{"compound": "NO on pristine rutile-type SnO2(110)", "system": "coverage 0.78 per nm², intact", "method": "r²SCAN+rVV10", "remark": "a self-trapped state could be lower; the gap nearly closes, so it's sensitive to the cell and method", "shortest N(adsorbate)-O(surface) bond length [Å]": 1.56, "largest Δd(N-O) on adsorption [Å]": -0.009}